Simulation summary

## alpha-quartz SiO2 (space group P3221), interstitial C, charge +1, spin 1/2, about C1 symmetry, nucleus: Si with 3 O at 1.58 to 1.59 Å and 1 C at 2.00 Å, 2.64 Å from the atom with the most spin
DD-PBE0 on HSE06 geometries results
remark: a lower, rearranged state exists; the isotropic part lacks core polarization
isotropic ²⁹Si hyperfine parameter A$_{iso}$: -157 MHz
anisotropic HF interaction constant b for ²⁹Si (defined by A∥ = a + 2b): -15.8 MHz

## 4H-silicon carbide, boron-oxygen pair (B$_{\mathrm{Si}}$–O$_{\mathrm{i}}$), 4H polytype, charge 0, spin 1/2, on the hexagonal site of Si, about C1 symmetry, nucleus: Si with 4 C at 1.86 to 1.91 Å, 1.86 Å from the atom with the most spin
r2SCAN on HSE06 geometries results
remark: the isotropic part lacks core polarization
isotropic ²⁹Si hyperfine parameter A$_{iso}$: 24.3 MHz
anisotropic HF interaction constant b for ²⁹Si (defined by A∥ = a + 2b): 0.85 MHz

## β-silicon nitride, boron-carbon pair (BSi–CN), charge +1, spin 1/2, on the N site with 3 Si at a mean 1.73 Å, about C1 symmetry, nucleus: Si with 3 N at 1.72 to 1.73 Å and 1 C at 1.88 Å, 1.88 Å from the atom with the most spin
hybrid DFT (HSE06) results
remark: the isotropic part lacks core polarization
isotropic ²⁹Si hyperfine parameter A$_{iso}$: 36.2 MHz
anisotropic HF interaction constant b for ²⁹Si (defined by A∥ = a + 2b): -2.33 MHz

## silicon, nitrogen-oxygen pair (N$_{\mathrm{i}}$–O$_{\mathrm{i}}$), charge 0, spin 1/2, about Cs symmetry, nucleus: Si with 1 N at 1.72 Å and 2 Si at 2.29 Å, with the most spin
hybrid DFT (HSE06) results
remark: this charge is never the stable one; the isotropic part lacks core polarization
isotropic ²⁹Si hyperfine parameter A$_{iso}$: -184 MHz
anisotropic HF interaction constant b for ²⁹Si (defined by A∥ = a + 2b): -49.8 MHz